[r²SCAN] CaCl2-type PtO2: Debye mean of the sound speeds = 3.18 km/s, highest sound speed in any direction = 6.46 km/s, lowest sound speed in any direction = 1.84 km/s, acoustic impedance of a polycrystal = 65.8 MRayl, least lattice thermal conductivity at 300 K by Cahill's model = 1.12 W/(m K)
[at 0 K, r²SCAN+rVV10] LiLaTi2O6 (R3, rhombohedral): largest clamped Pockels coefficient r = 29.09 pm/V, clamped n³r in the best direction = 354.6 pm/V, largest clamped n³r over the permittivity along the field = 7.91 pm/V
[PBEsol] Re2Zn (P63/mmc, hexagonal): resistivity at 300 K = 15.9 μΩ cm
[LDA] Zr3Cu2 (I4/mmm, tetragonal): net magnetic moment = 0.00 μB per atom
[r²SCAN] CdReCO6 (P-1): density = 4.67 g/cm³, energy above competing phases = 88 meV/atom, cohesive energy = 5.23 eV/atom
[HSE06] KAuPo (Pmma): band gap by HSE06 = 1.08 eV
[r²SCAN+rVV10] Nd3TiAs5 (P63/mcm, hexagonal) (remark: 4f levels left out): calculated band gap = 0.00 eV
[r²SCANh] Nb9O21(PO4) (C2): calculated band gap = 3.57 eV